Calculated properties

DFT-r2SCAN run on CaY2Rh9 [R-3m] finished: reflectivity for light of wavelength 450 nm = 60 %, reflectivity for light of wavelength 550 nm = 65 %, reflectivity for light of wavelength 633 nm = 68 %, reflectivity for light of wavelength 650 nm = 68 %
DFT-r2SCAN run on tetragonal InNiPd₆ [P4/mmm] finished: density of states at the Fermi energy = 1.00 per eV per atom
r2SCAN + SOC run on monoclinic Br₂CeCs₂I₄ [C2/m] finished: valence-band spin splitting = 0.00 meV, linear spin-splitting coefficient for holes = 0.00 eV Å, spin-splitting energy ΔE (CB) = 0.00 meV, linear spin-splitting coefficient of the conduction band = 0.00 eV Å
DFT-r2SCAN run on orthorhombic Ge₂Hf₃P [Immm] finished: colour parameter L* = 74, CIELAB a* = 0.00, b* coordinate in CIELAB colour space = -3, chroma C* = 3
r2SCAN+U run on tetragonal Fe₂O₇Sr₃ [I4/mmm] finished: orbital-resolved DOS at E_F for Sr 4d (eV⁻¹ per Sr atom) = 0.005, orbital-resolved DOS at E_F for Fe 3d (eV⁻¹ per Fe atom) = 0.11, orbital-resolved DOS at E_F for O 2p (eV⁻¹ per O atom) = 0.12
DFT-r2SCAN run on Sc2Cu2Zn15 [R-3m] finished: mean net atomic charge of Sc from Bader analysis = 1.54 e, mean net atomic charge of Cu from Bader analysis = -0.25 e, mean net atomic charge of Zn from Bader analysis = -0.17 e
DFT-r2SCAN run on marcasite NaO₂ finished: ⟨V_Bader⟩(Na) = 8.3 Å3, ⟨V_Bader⟩(O) = 15.6 Å3
DFT-r2SCAN run on orthorhombic Ge₂PtY [Immm] finished: interband ε_2 at 0.5 eV = 32, interband ε_2 at 0.75 eV = 28, interband ε_2 at 1 eV = 20, interband ε_2 at 1.25 eV = 16, interband ε_2 at 1.5 eV = 19, interband ε_2 at 2 eV = 19